DFT results

Task: estimate the r2SCAN+rVV10 result for polar Pca2₁ Hf₀.₅Zr₀.₅O₂ containing Al on 6.25% of cation sites together with compensating O-site vacancies on 1.56% of O sites (clamped to the polar phase's (111) plane at +1% biaxial strain, in its own lowest orientation, one quasi-random Hf15Zr15Al2O63 cell).
Answer: mean Bader charge of Al 2.59 e, mean Bader charge of Hf 2.73 e, mean Bader charge of Zr 2.69 e and mean Bader charge of O -1.37 e

Task: estimate the B2GP-PLYP-D3(BJ)//ωB97X-D3(BJ) result for the gas-phase dissociative electron attachment e⁻ + AlH2(NMe3) → AlH(NMe3)⁻ (as loosely held pieces) + H (remark: not checked against measurements).
Answer: thermochemical threshold energy at 0 K 2.99 eV

Q: What does r2SCAN+rVV10 give for TiO₂ in the rutile structure ((111) film strained 50% of the way to the lattice of SnO2, space group Cc, the ideal rutile cell's axes a ≤ b) (remark: not checked against measurements; undoped rutile TiO2 comes out much too soft)?
A: The mean polar displacement of Ti along a is 0.041 Å, the mean polar displacement of Ti along b is 0.041 Å and the mean polar displacement of Ti along c is 0.048 Å.

Task: estimate the rev-vdW-DF2//r2SCAN+rVV10 result for the reaction C2H3O2* + H2O → AcOH + OH* at a full inhibitor layer of acetic acid (bound by AcOH + NH2* → C2H3O2* + NH3; 4.3 per nm²) on a-Si₃N₄ with 4.3 NH₂/nm² and 4.3 NH/nm² (1.16 nm² cell) (remark: r2SCAN+rVV10 missed its lab check on layers' densities and losses; its edge-sharing tetrahedra may be unusually reactive; one patch of a glass that a learned potential made; the saddle covers only part of the step; the slab has a lower form; the top comes before the co-reactant splits).
Answer: activation barrier (from the adsorbed state) 0.89 eV and transition-state energy (relative to the separated reactants) 0.32 eV

Task: estimate the DD-r2SCAN result for a Nb-for-Si substitution in zinc-blende SiGe (an ordered alloy, net spin 0 μB at charge +1 and 1 μB at charge 0).
Answer: transition level above valence band (+1/0) 0.00 eV and transition level below conduction band (+1/0) 1.10 eV

Task: estimate the scalar-relativistic LDA result for an isolated pair of neutral Mg and Fe atoms (lowest electronic state found, relative to the separate atoms) (remark: not checked against measurements).
Answer: interaction energy (0.15 Å apart) 10616.0 eV, interaction energy (0.2 Å apart) 6045.6 eV, interaction energy (0.25 Å apart) 3820.6 eV, interaction energy (0.3 Å apart) 2574.5 eV, interaction energy (0.35 Å apart) 1733.3 eV and interaction energy (0.4 Å apart) 1195.7 eV

Q: What does ωB97M-V//ωB97X-D3(BJ) give for the gas-phase dissociation RhH2Cl⁻ → RhHCl + H⁻ (remark: not checked against measurements)?
A: The dissociation energy at 0 K is 4.32 eV.

Task: estimate the r2SCAN+rVV10//rev-vdW-DF2 result for Ta(NH)Cl₂* → TaCl₂* + NH* on the N-terminated ε-TaN(101̄1) surface (remark: the same calculation in rev-vdW-DF2 missed its lab check; the saddle has no imaginary mode on a rigid slab; the barrier may be far too high, as the path may not begin at the reactant's lowest pose).
Answer: activation barrier from the adsorbed reactant 1.03 eV

Task: estimate the r2SCAN+rVV10 result for free-standing Al₂O₃(001) (θ parent phase, C2/m, thickness of 6 cation layers) (indexed on a 11.8 × 2.9 × 5.6 Å cell, 2×1 cell, with 5 H2O taken up on each face per 34 Å² cell) (remark: the same calculation in HSE06 missed its lab check; some molecules are loosely bound and turn easily; sensitive to the arrangement of H; the k-mesh can miss a band edge).
Answer: ionisation energy (from the bulk band edge, mean of both faces) 6.43 eV

Task: estimate the rev-vdW-DF2//r2SCAN+rVV10 result for the reaction H2O(g) → O(surface) + H2(g) on initially bare Al(110), after adsorbing 17.8 O per nm² (0.90 nm² cell) (remark: r2SCAN+rVV10 missed its lab check; a rebuilt layer, which a real surface needn't reach).
Answer: mean reaction energy (from zero up to this coverage) -2.44 eV

Task: estimate the HSE06-D3//r2SCAN+rVV10 result for H₂S/Si(111):F, with each top-layer Si bonded to a single F (coverage 0.87 per nm², intact) (remark: not checked against measurements; an idealized termination).
Answer: adsorption energy (negative if bound) -0.17 eV

Q: What does LAK ΔSCF on r2SCAN geometries give for an In atom (neighbours O at 2.08, 2.12, 2.17 and 2.42 Å; H at 1.73 Å; nearest metal Zn at 3.05 Å; 1.73 Å from the defect) at an O vacancy holding two H (charge 0; as two H on metals; the missing O was bonded to 3 In and 1 Zn; nearest metals In at 2.1 Å, Zn at 2.3 Å, In at 2.5 Å, In at 2.6 Å and Zn at 3.4 Å) in amorphous In-Ga-Zn oxide (In:Ga:Zn = 1:1:2) (remark: not checked against measurements; a learned potential made the glass; includes a lasting rearrangement of the glass)?
A: The core-level In 3d binding-energy shift (relative to its element's mean in the defect-free film) is 0.31 eV.

Task: estimate the HISS result for O vacancy with added N near the amorphous SiO₂/amorphous InGaZnO₄ interface (model 2) (1.3 Å into the amorphous InGaZnO4 from interface 2) (remark: one site in one model; a lower structure may be missing; the passivant doesn't stay bonded at the defect; includes a wider rearrangement of the stack; an unsure charge correction; not checked against measurements).
Answer: binding energy (positive if bound) relative to a free N atom (Fermi level at the VBM of amorphous InGaZnO4) 5.86 eV

Q: What does scalar-relativistic r2SCAN give for a free pair of neutral xenon and platinum atoms (lowest electronic state found, classical scattering by the repulsive part of the potential, Xe striking Pt at rest, by laboratory energy) (remark: not checked against measurements)?
A: The nuclear stopping cross section (at 167 eV) is 463 eV Å², the nuclear stopping cross section (at 502 eV) is 932 eV Å², the nuclear stopping cross section (at 1673 eV) is 1820 eV Å² and the nuclear stopping cross section (at 5019 eV) is 3060 eV Å².

Q: What does DFT-r2SCAN give for the P21/c monoclinic phase of Hf₀.₅Zr₀.₅O₂ with In dopants on 12.5% of cation sites and Ta co-dopants on 12.5% (stress-free, one quasi-random Hf12Zr12In4Ta4O64 cell) (remark: not checked against measurements)?
A: The energy relative to the polar Pca21 phase is -43.5 meV per formula unit.

Task: estimate the RPBE//rev-vdW-DF2 result for the reaction Ru(cod)(CO)2* → Ru(cod)(CO)* + CO* on Ru(0001) (cod: 1,5-cyclooctadiene).
Answer: activation barrier from the adsorbed reactant 0.23 eV

Q: What does scalar-relativistic PBE0 give for an isolated pair of neutral Ga and Xe atoms (lowest electronic state found, classical scattering by the repulsive part of the potential, by centre-of-mass energy) (remark: not checked against measurements)?
A: The momentum-transfer cross section (at 100 eV) is 4.89 Å², the momentum-transfer cross section (at 300 eV) is 3.00 Å², the momentum-transfer cross section (at 1000 eV) is 1.67 Å² and the momentum-transfer cross section (at 3000 eV) is 0.873 Å².

Q: What does r2SCAN+rVV10//rev-vdW-DF2 give for cyclo[C(CHCH3)CHCHCHCH] adsorbed on Ir(111) precovered with 5.8 O per nm² (1.03 nm² cell) (remark: the same calculation in rev-vdW-DF2 missed its lab check on clean surfaces)?
A: The adsorption energy (negative if bound) is -3.76 eV and the change in adsorption energy from the clean surface (positive if weaker) is 0.50 eV.

Q: What does RPBE//r2SCAN+rVV10 give for the etch step *Hf + *OH + HF(g) + HF(g) → *Hf-F + HF(g) + H2O(g) (HF turning OH into H2O, with a second HF as the proton's relay) on hydroxylated HfO₂(1̄11) in the monoclinic phase, with terminal OH at 2.3 per nm², bridging OH at 2.3 per nm² and H₂O at 2.3 per nm² (1.31 nm² cell) (remark: not checked against measurements; a better way to the gas may need less; the product is barely a minimum)?
A: The desorption energy of both gaseous products is 1.00 eV.

Task: estimate the rev-vdW-DF2 result for adsorbed C₂H₅ on Si-terminated NbSi₂(101̄2).
Answer: net Bader charge on the adsorbate -0.65 e, work function change on adsorption (one adsorbate per 1.53 nm²) -0.36 eV and highest harmonic wavenumber of the adsorbate 3011 cm-1

Task: estimate the ωB97M-V//ωB97X-D3(BJ) result for gaseous WS⁺ (cation of: tungsten monosulfide).
Answer: ground-state spin multiplicity 4

Q: What does DFT-r2SCAN give for W migration by the interstitial mechanism in NiSi (space group Pnma) (axes b < a < c)?
A: The Bader charge of W (in the lowest state) is 0.15 e, the magnetic moment of W (in the lowest state) is 0.0 μB, the relaxation volume (in the lowest state) is 20.7 Å³, the shortest W-Si distance (in the lowest state) is 2.39 Å and the shortest W-Ni distance (in the lowest state) is 2.73 Å.

Task: estimate the RPBE on r2SCAN+rVV10 geometries result for h-BN monolayer, free-standing, with a 21.8° tilt grain boundary of 5- and 7-membered rings with like-atom B-B bonds, and one Al atom (remark: not checked against measurements).
Answer: barrier to pass through the sheet from where it lands (from above) 3.04 eV and barrier to pass through the sheet from where it lands (from below) 2.65 eV

Task: estimate the ωB97M-V//ωB97X-D3(BJ) result for the gas-phase abstraction Ir(EtCp)(chd) + H → Ir(cyclo[C(CH2CH2)CHCHCHCH])(chd) + H2 (chd: 1,3-cyclohexadiene) (remark: this method missed its lab check on transition metals' reaction enthalpies).
Answer: reaction enthalpy at 298 K -8.3 kJ/mol, Gibbs energy of reaction at 100 °C and 1 bar -17.3 kJ/mol, Gibbs energy of reaction at 200 °C and 1 bar -20.2 kJ/mol, Gibbs energy of reaction at 300 °C and 1 bar -23.3 kJ/mol and Gibbs energy of reaction at 400 °C and 1 bar -26.4 kJ/mol

Q: What does ωB97M-V//ωB97X-D3(BJ) give for the reactant complex of the gas-phase ligand exchange Ir(acac)(CO)2 + AlH3 → IrH(CO)2 + AlH2(acac) (singlet; acac: acetylacetonate) (remark: not checked against measurements)?
A: The enthalpy at 298 K relative to the separated reactants is -71.6 kJ/mol.

Task: estimate the PBEsol ΔSCF on r2SCAN+rVV10 geometries result for an N atom (in N2; bonded to N, and to Ru of the surface) of reacted N2O (split into N2 (on Ru) and O (on Al and Ru)) on bare RuAl(110) (coverage 1.00 per nm²) (remark: not checked against measurements; other products may be lower).
Answer: core-level N 1s binding-energy shift (relative to N bonded to N in gaseous N2O, after adding the adsorbate-free surface's work function) -3.35 eV

Q: What does RPBE//rev-vdW-DF2 give for the reaction Mo((CH3)3CN)2(N(CH3)2)2* → Mo((CH3)3CN)2(CH3NCH2)(N(CH3)2)* + H* on Mo(110) precovered with 2.3 (CH3)3CN per nm² (1.75 nm² cell)?
A: The energy of the transition state relative to the gas-phase reactant is 4.64 eV and the energy of the transition state less that on the clean surface, both relative to the gas is 4.59 eV.

Q: What does DFT-r2SCAN give for rhombohedral Lu3 Pd4 (space group R3̄, no. 148) (r2SCAN structure)?
A: The product ρλ of resistivity and mean free path (constant mean free path, along a) is 22.2 ×10⁻¹⁶ Ω m², the product ρλ of resistivity and mean free path (constant mean free path, along c) is 22.7 ×10⁻¹⁶ Ω m² and the product ρλ of resistivity and mean free path (constant mean free path, from the conductivity's mean over directions) is 22.4 ×10⁻¹⁶ Ω m².

Task: estimate the ωB97X-D3(BJ) result for gaseous Ir(C5Me5)⁺ (doublet, cation of: (pentamethylcyclopentadienyl)iridium).
Answer: shortest Ir-C distance (center to ligand) 2.087 Å and longest Ir-C distance (center to ligand) 2.246 Å

Task: estimate the DFT-HSE06 result for the N interstitial in monoclinic hafnium zirconate (space group Pc, no. 7) (polar orthorhombic phase, Hf and Zr in alternate (001) planes, charge -2, spin 1/2, about C1 symmetry, nucleus: Hf with 8 O at 2.06 to 2.34 Å, 4.07 Å from the atom with the most spin) (remark: this charge is never the stable one; the isotropic part lacks core polarization).
Answer: isotropic ¹⁷⁷Hf hyperfine coupling a 30.0 MHz and axial ¹⁷⁷Hf hyperfine coupling b (A∥ = a + 2b) 3.87 MHz

Q: What does DFT-r2SCAN give for interstitial hydrogen in amorphous gallium zinc oxide (Ga:Zn = 1:5) (charge +1, as a hydroxyl whose O is bonded to Zn at 2.01 Å, Zn at 2.03 Å, Zn at 2.07 Å, with the next O 2.2 Å from H) (remark: a learned potential made the glass; this method's wavenumbers just missed their lab check)?
A: The harmonic O-H stretch wavenumber is 3664 cm-1, the O-H bond length is 0.968 Å and the Bader charge of H is 0.57 e.

Q: What does r2SCAN+rVV10 give for one H2O molecule in amorphous silicon oxyfluoride (SiOF) whose F atomic fraction is 7% (represented by Si₃₆F₈O₆₈) (at one cell's bottleneck, in a ring of 10 Si and 10 O atoms, centred 2.37 Å from the nearest atom of the undisturbed glass, closest contact H to F 1.80 Å, at the transition state) (remark: the glass is a bond-switching model)?
A: The Bader charge of the molecule is 0.00 e, the longest bond length in the molecule is 0.966 Å, the largest displacement of an atom of the glass is 0.47 Å and the strain energy of the glass is 0.14 eV.